formula & symmetry & system & theory & remark & result \\
\hline
amorphous 3:1:1 indium-gallium-zinc oxide & - & O atom (bonded to 1 In, 1 Ga and 1 Zn; 2.73 Å from the defect) at an O vacancy (charge +2; the missing O was bonded to 2 In and 2 Zn; nearest metals Zn at 2.1 Å, In at 2.2 Å, In at 2.4 Å, Zn at 3.1 Å and In at 3.8 Å) & r²SCAN & not checked against measurements; a learned potential made the glass; without the cell's charged background, about 0.2 eV higher per unit of positive charge; with the core hole its sign may differ & O 1s XPS binding energy shift (initial-state approximation) referenced to the mean of all O sites in the defect-free film 0.12 eV; initial-state contribution to the O 1s binding energy shift, referenced to the same atom with no defect present 0.12 eV \\
AlF₃(ads) → AlF₂(ads) + F(ads) on the Rh(100) surface & - & - & optB88-vdW//rev-vdW-DF2 & this method puts whole depositions too far uphill & ΔE_rxn (species adsorbed separately) 0.80 eV \\
Nb₂N & P3̄1m & Zn at the Nb position, chemical potentials bounded by the elemental phases or spontaneous vacancy formation, competing compounds not considered & optB86b-vdW on r2SCAN geometries & not checked against measurements & solution energy of Zn under Nb-rich conditions, relative to bulk Zn 2.32 eV; solution energy of Zn under N-rich conditions, relative to bulk Zn 0.74 eV \\
gas-phase reaction PtHF₅ + H₂ → PtH₂F₄ + HF & - & - & ωB97X-D3(BJ) & - & bond length r(H–H) for the reacting bond of reactant 2 0.76 Å; Mayer bond order of the reacting H–H bond in the second reactant 1.00 \\
a-GaZnO (Ga:Zn = 2:1) & - & O atom (bonded to 3 Ga; 3.63 Å from the defect) at interstitial H (charge +1; as a hydroxyl; nearest metals Ga at 2.4 Å, Ga at 2.6 Å, Zn at 2.6 Å, Ga at 2.6 Å and Zn at 3.2 Å) & LAK on r2SCAN geometries & such values missed their lab check; a learned potential made the glass; the sign means little, as η is near 1 & ¹⁷O NMR quadrupolar coupling parameter C_Q -4.32 MHz \\
gas-phase ligand-exchange reaction ScHCl₂ + AlH₃ → ScH₂Cl + AlH₂Cl & - & - & collision-limit rate theory on ωB97M-V//ωB97X-D3(BJ) & not checked against measurements; no saddle was found, and the real rate may be far lower; the pair may be trapped as a complex & base-10 logarithm of an upper bound on the probability of reaction per collision (100 °C, high-pressure limit) -7.8; base-10 logarithm of an upper bound on the probability of reaction per collision (200 °C, high-pressure limit) -6.0; base-10 logarithm of an upper bound on the probability of reaction per collision (300 °C, high-pressure limit) -4.9; base-10 logarithm of an upper bound on the probability of reaction per collision (400 °C, high-pressure limit) -4.0 \\
layered hexagonal phase of AlN containing beryllium at 25% and tin at 25% of the cation sites, constrained to stay flat & - & unstressed, disorder represented by a single Al₂₄Be₁₂Sn₁₂N₄₈ quasirandom cell & HSE06 on r2SCAN+rVV10 geometries & not checked against measurements & valence band offset relative to the wurtzite phase (anion-aligned) 1.39 eV; CBO with respect to the wurtzite phase (anion-aligned, positive if higher than in wurtzite) 0.11 eV \\
additional tantalum atom in the amorphous TaN matrix & - & initially placed in the largest voids and relaxed, averaged over sites & RPBE on r2SCAN geometries & not checked against measurements; a learned potential made the glass; an estimate, as the glass settled further at some sites & insertion energy relative to bulk Ta 0.62 eV \\
a-InZnO (In:Zn = 1:1) & - & Zn atom (bonded to 3 O; to 4 O without the defect; 3.42 Å from the defect) at an O vacancy with one H 3.6 Å away (charge -1; as H on metal; the missing O was bonded to 1 In and 3 Zn; the metals nearest to the vacant site are In at 2.0 Å, Zn at 2.1 Å, In at 2.4 Å, In at 2.6 Å and Zn at 3.1 Å) & r²SCAN & such values missed their lab check; a learned potential made the glass; it may ionize in a larger cell; metals trap two of the electrons, and in HSE06 such forms are almost never as stable as charge +1 & electric quadrupole interaction constant C_Q(⁶⁷Zn) 50.7 MHz; EFG asymmetry parameter η 0.52 \\
a 5-atom Bi cluster on monolayer 1T-SnS2 & - & lowest form found, unreacted with the surface & r2SCAN+rVV10 & this method missed its lab check; the intact adatom is only metastable & binding energy per atom relative to isolated adatoms (positive = bound) 1.51 eV; energy to remove one atom from the cluster as an isolated adatom 1.57 eV \\
polar orthorhombic (Pca21) HfO2 with In on 6.25% of the cation sites and compensating vacancies on 1.56% of the O sites & - & clamped to the polar phase's (111) plane at 0% biaxial strain, in its own lowest orientation, one quasi-random Hf30In2O63 cell & r2SCAN+rVV10 & - & In effective coordination number 6.1; mean bond distance of In to its bonded neighbours 2.180 Å; Hf effective coordination number 6.7; mean bond distance of Hf to its bonded neighbours 2.129 Å; O effective coordination number 3.4; mean bond distance of O to its bonded neighbours 2.131 Å \\
β-phase Si₃N₄(0001) at coverages of 6.0 NH₂ nm⁻² and 6.0 NH nm⁻² & - & reaction N-H* + Ta(NtBu)(NEt2)3 → N-Ta(NHtBu)(NEt2)3* (addition across a double bond), simulation box cross-sectional area: 1.50 nm2 & rev-vdW-DF2//r2SCAN+rVV10 & not checked against measurements & activation energy E_a measured from the adsorbed state 1.71 eV; E(TS) − E(separated reactants) 0.84 eV; ΔE‡_rev 0.30 eV; overall ΔE‡ (greatest rise from any state to any that follows it) 1.71 eV \\
fluorinated bixbyite In2O3(111), with 3.4 F per nm² & - & ligand transfer F* + AlCl(CH3)2 → CH3* + AlFCl(CH3), which hands CH3 to a top In atom (originally bonded to 3 O and 3 F; already with 2 CH3 in place of as many F; already 2.7 Å from its original site), 1.78 nm² cell & r2SCAN+rVV10 & - & Bader charge of the reacting F at the TS -0.86 e; Bader charge of the reacting Al at the TS 2.48 e; Bader charge of the reacting C at the TS -0.60 e \\
gas-phase reaction MgCp(NMe2) → MgCp + NMe2 & - & - & a collision-limit estimate on PBE0-D3(BJ) & not checked against measurements & log10 k_∞ (s⁻¹), upper bound, 200 °C -10.8; log10 k_∞ (s⁻¹), upper bound, 300 °C -5.7; log10 k_∞ (s⁻¹), upper bound, 400 °C -2.2 \\
cuprite Cu₂O & - & defect pair of Cl at the O position and Na at the Cu position, q = +1 & r²SCAN & - & Bader partial charge q on one copper atom lying 3.2 Å from the defect center 0.51 e; Bader partial charge q on one copper atom lying 3.3 Å from the defect center 0.57 e; Cu Bader charge (mean of 2 atoms, 3.4 Å from defect centre) 0.55 e; QTAIM charge on one Cu atom 3.5 Å away from the defect center (3rd highest of the 3 different values there) 0.45 e; net Bader charge on a single Cu atom 3.5 Å from the defect centre, 2nd highest in value among 3 inequivalent sites there 0.51 e; net Bader charge on a single Cu atom 3.5 Å from the defect centre, highest in value among 3 inequivalent sites there 0.57 e \\
amorphous In-Zn oxide (In:Zn = 1:3) & - & Zn atom (bonded to 4 O; 3.75 Å from the defect) at interstitial H (charge -1; as H on metal; nearest metals Zn at 1.6 Å, Zn at 1.7 Å, Zn at 2.8 Å, Zn at 3.1 Å and Zn at 3.2 Å) & r²SCAN & such values missed their lab check; a learned potential made the glass; usually not the lowest form at this charge; includes a lasting rearrangement of the glass & electric quadrupole interaction constant C_Q(⁶⁷Zn) 20.6 MHz; EFG asymmetry parameter η 0.70 \\